## Zr4C3Br2 [P-3m1, no. 164]
r²SCAN results
width of the photon-energy interval showing hyperbolic behaviour: 0.07 eV
C*ab: 7
CIELAB lightness: 58
CIE a*: 7
b* value: 0.0
smallest principal plasma frequency ħω_p: 0.51 eV

## ZrTaC2 (zirconium tantalum carbide) [R-3m, no. 166]
r²SCAN results
width of the photon-energy interval showing hyperbolic behaviour: 0.00 eV
C*ab: 11
CIELAB lightness: 58
CIE a*: 4
b* value: -10
smallest principal plasma frequency ħω_p: 6.08 eV

## δ′-Al3Li
r²SCAN results
width of the photon-energy interval showing hyperbolic behaviour: 0.00 eV
C*ab: 4
CIELAB lightness: 90
CIE a*: 0.00
b* value: -4
smallest principal plasma frequency ħω_p: 8.83 eV

## SrCu2Ge2 (strontium copper germanide) [I4/mmm, no. 139]
r2SCAN+rVV10 results
width of the photon-energy interval showing hyperbolic behaviour: 0.00 eV
C*ab: 6
CIELAB lightness: 68
CIE a*: -2
b* value: -5
smallest principal plasma frequency ħω_p: 5.39 eV

## LiScGe (lithium scandium germanide) [P-62m, no. 189]
r²SCAN results
width of the photon-energy interval showing hyperbolic behaviour: 0.00 eV
C*ab: 3
CIELAB lightness: 78
CIE a*: 1
b* value: -3
solar absorptivity of a planar surface: 49 %

## MgCu2HgSn2 [P-4m2]
r²SCAN results
width of the photon-energy interval showing hyperbolic behaviour: 0.00 eV
C*ab: 4
CIELAB lightness: 88
CIE a*: -3
b* value: 3
smallest principal plasma frequency ħω_p: 6.23 eV

## Cu21OTe16 [Pm]
r²SCAN results
width of the photon-energy interval showing hyperbolic behaviour: 0.00 eV
C*ab: 8
CIELAB lightness: 57
CIE a*: 1
b* value: -8
smallest principal plasma frequency ħω_p: 1.31 eV

## ErLuTe2 (erbium lutetium telluride) [R-3m, no. 166]
r²SCAN results
width of the photon-energy interval showing hyperbolic behaviour: 0.00 eV
C*ab: 44
CIELAB lightness: 68
CIE a*: 3
b* value: 43
smallest principal plasma frequency ħω_p: 5.88 eV

## LuTiN2 (lutetium titanium nitride) [R-3m, no. 166]
r²SCAN results
width of the photon-energy interval showing hyperbolic behaviour: 0.00 eV
C*ab: 4
CIELAB lightness: 53
CIE a*: 4
b* value: 0.0
smallest principal plasma frequency ħω_p: 5.33 eV

## intermetallic ScNi4In [F-43m, no. 216]
r²SCAN results
width of the photon-energy interval showing hyperbolic behaviour: 0.00 eV
C*ab: 4
CIELAB lightness: 77
CIE a*: 2
b* value: 3
smallest principal plasma frequency ħω_p: 3.51 eV

## Sc4Ca2SiSe5 [P2/m, no. 10]
r²SCAN results
width of the photon-energy interval showing hyperbolic behaviour: 0.50 eV
C*ab: 6
CIELAB lightness: 57
CIE a*: 6
b* value: 2
smallest principal plasma frequency ħω_p: 1.54 eV

## intermetallic DyMg7 [I4/mmm, no. 139]
r²SCAN results
width of the photon-energy interval showing hyperbolic behaviour: 0.00 eV
C*ab: 1
CIELAB lightness: 89
CIE a*: 1
b* value: 0.0
smallest principal plasma frequency ħω_p: 4.13 eV

## VB4 (vanadium boride) [Pnnm, no. 58]
r²SCAN results
width of the photon-energy interval showing hyperbolic behaviour: 0.00 eV
C*ab: 2
CIELAB lightness: 75
CIE a*: -2
b* value: -1
smallest principal plasma frequency ħω_p: 4.02 eV

## KCu3Au2 [P6/mmm]
r²SCAN results
width of the photon-energy interval showing hyperbolic behaviour: 0.16 eV
C*ab: 4
CIELAB lightness: 81
CIE a*: 1
b* value: 4
smallest principal plasma frequency ħω_p: 4.02 eV

## intermetallic Ni2OsIr2 [C2/m, no. 12]
r²SCAN results
width of the photon-energy interval showing hyperbolic behaviour: 0.00 eV
C*ab: 2
CIELAB lightness: 88
CIE a*: -2
b* value: 0.0
smallest principal plasma frequency ħω_p: 3.61 eV

## LiHf3N4 (lithium hafnium nitride) [I-43m, no. 217]
r²SCAN results
width of the photon-energy interval showing hyperbolic behaviour: 0.00 eV
C*ab: 25
CIELAB lightness: 40
CIE a*: 5
b* value: -24
smallest principal plasma frequency ħω_p: 3.43 eV

## intermetallic CaAg2Al3 [P6/mmm, no. 191]
r²SCAN results
width of the photon-energy interval showing hyperbolic behaviour: 0.00 eV
C*ab: 3
CIELAB lightness: 82
CIE a*: 2
b* value: 2
smallest principal plasma frequency ħω_p: 5.44 eV

## Ta5Se8 (tantalum selenide) [P-3m1, no. 164]
r²SCAN results
width of the photon-energy interval showing hyperbolic behaviour: 0.00 eV
C*ab: 14
CIELAB lightness: 70
CIE a*: 4
b* value: 13
smallest principal plasma frequency ħω_p: 1.78 eV

## ScCu3Ga2 [P-3m1]
r²SCAN results
width of the photon-energy interval showing hyperbolic behaviour: 0.00 eV
C*ab: 11
CIELAB lightness: 78
CIE a*: 8
b* value: 7
smallest principal plasma frequency ħω_p: 5.64 eV

## Ba2C6N [P-3m1]
r²SCAN results
width of the photon-energy interval showing hyperbolic behaviour: 0.64 eV
C*ab: 18
CIELAB lightness: 45
CIE a*: 16
b* value: -8
smallest principal plasma frequency ħω_p: 1.71 eV

## K8ScS4 (potassium scandium sulfide) [F-43m, no. 216]
r2SCAN+rVV10 results
width of the photon-energy interval showing hyperbolic behaviour: 0.00 eV
C*ab: 8
CIELAB lightness: 24
CIE a*: -3
b* value: -7
solar absorptivity of a planar surface: 81 %

## Pr4InTe3 (praseodymium indium telluride) [Pm-3m, no. 221]
r2SCAN+rVV10 results
width of the photon-energy interval showing hyperbolic behaviour: 0.00 eV
C*ab: 5
CIELAB lightness: 64
CIE a*: -2
b* value: 4
smallest principal plasma frequency ħω_p: 3.06 eV

## intermetallic Pd2PtHgIn2 [Pmc21, no. 26]
r²SCAN results
width of the photon-energy interval showing hyperbolic behaviour: 0.00 eV
C*ab: 9
CIELAB lightness: 72
CIE a*: 8
b* value: 3
smallest principal plasma frequency ħω_p: 6.14 eV

## PdAu3S8 [P2/m]
r²SCAN results
width of the photon-energy interval showing hyperbolic behaviour: 0.00 eV
C*ab: 13
CIELAB lightness: 57
CIE a*: 11
b* value: 6
smallest principal plasma frequency ħω_p: 2.00 eV